1. RuO2 on BP(110): r2SCAN interface energy -2.66 J/m²
2. Ta5Si3 on Si(111), with segregated C: r2SCAN interface energy 1.45 J/m²